tetragonal PTO, Au substitutional on Pb, at the chemical-potential limit giving the lowest formation energy, Δμ(Au) = 0 eV, Δμ(Pb) = -1.59 eV (elemental references) by r²SCAN with HSE06 band edges (remark: not checked against measurements) → formation energy in the +1 charge state with the Fermi level at the valence band maximum 1.35 eV, formation energy in the -1 charge state with the Fermi level at the valence band maximum 3.73 eV, defect formation enthalpy with the Fermi energy at midgap 2.21 eV